Simulation summary

formula  space group  system  functional  result
TiNbO4(010) surface  Cmmm  13.5 Å film  DFT (PBEsol)  average nearest-neighbour interatomic distance 1.942 angstrom; vertical distance between the film's topmost and bottommost nuclei 12.86 angstrom; smallest interatomic separation 1.812 angstrom
Ga2AsSb  P3m1  (11-20) surface, 4.2 Å film  DFT (r2SCAN)  average nearest-neighbour interatomic distance 2.448 angstrom; vertical distance between the film's topmost and bottommost nuclei 2.873 angstrom; smallest interatomic separation 2.395 angstrom
AuCuSn2(10-10) surface  P-3m1  7.3 Å film  DFT (PBEsol)  average nearest-neighbour interatomic distance 2.630 angstrom; vertical distance between the film's topmost and bottommost nuclei 5.613 angstrom; smallest interatomic separation 2.612 angstrom
BiPd(11-20) surface  P63/mmc  10.7 Å film  DFT (PBEsol)  average nearest-neighbour interatomic distance 2.762 angstrom; vertical distance between the film's topmost and bottommost nuclei 8.517 angstrom; smallest interatomic separation 2.708 angstrom
hexagonal zinc telluride(11-20) surface  P63mc  4.3 Å film  DFT (PBEsol)  average nearest-neighbour interatomic distance 2.554 angstrom; vertical distance between the film's topmost and bottommost nuclei 2.576 angstrom; smallest interatomic separation 2.554 angstrom
θ-Al2O3  C2/m  (110) surface, 11.4 Å film  DFT (PBE)  average nearest-neighbour interatomic distance 1.773 angstrom; vertical distance between the film's topmost and bottommost nuclei 10.86 angstrom; smallest interatomic separation 1.730 angstrom
orthorhombic ruthenium diboride(100) surface  -  5.7 Å film  DFT (r2SCAN)  average nearest-neighbour interatomic distance 1.852 angstrom; vertical distance between the film's topmost and bottommost nuclei 4.125 angstrom; smallest interatomic separation 1.702 angstrom
rock-salt barium monosulfide(110) surface  -  20.2 Å film  DFT (PBEsol)  average nearest-neighbour interatomic distance 3.107 angstrom; vertical distance between the film's topmost and bottommost nuclei 17.75 angstrom; smallest interatomic separation 3.034 angstrom
LaNi2Ge2  I4/mmm  (100) surface, 6.2 Å film  DFT (PBEsol)  average nearest-neighbour interatomic distance 2.457 angstrom; vertical distance between the film's topmost and bottommost nuclei 4.300 angstrom; smallest interatomic separation 2.251 angstrom
In2PBr(100) surface  Pmn21  4.1 Å film  DFT (PBEsol)  average nearest-neighbour interatomic distance 2.634 angstrom; vertical distance between the film's topmost and bottommost nuclei 3.201 angstrom; smallest interatomic separation 2.502 angstrom
W2GeSi3(010) surface  Amm2  9.1 Å film  DFT (PBEsol)  average nearest-neighbour interatomic distance 2.529 angstrom; vertical distance between the film's topmost and bottommost nuclei 7.367 angstrom; smallest interatomic separation 2.491 angstrom
CuInSSe  P3m1  (11-20) surface, 6.0 Å film  DFT (PBE)  average nearest-neighbour interatomic distance 2.384 angstrom; vertical distance between the film's topmost and bottommost nuclei 4.576 angstrom; smallest interatomic separation 2.312 angstrom
LiScTe4(001) surface  P21/c  10.4 Å film  DFT (PBEsol)  average nearest-neighbour interatomic distance 2.794 angstrom; vertical distance between the film's topmost and bottommost nuclei 8.595 angstrom; smallest interatomic separation 2.769 angstrom
Hf3S5Se  Cm  nanosheet, 1 layer  PBE+D3(BJ)  average nearest-neighbour interatomic distance 2.555 angstrom; thickness between the outermost atoms 3.114 angstrom; lattice constant a 3.636 angstrom; b lattice parameter 18.87 angstrom
gallium monosulfide  P-6m2  nanosheet, 4 layers  PBE+D3(BJ)  average nearest-neighbour interatomic distance 2.341 angstrom; thickness between the outermost atoms 27.65 angstrom; mean spacing of neighbouring layers 7.671 angstrom
GaAlNP(11-20) surface  R3m  3.5 Å film  DFT (PBE)  average nearest-neighbour interatomic distance 1.904 angstrom; vertical distance between the film's topmost and bottommost nuclei 2.521 angstrom; smallest interatomic separation 1.744 angstrom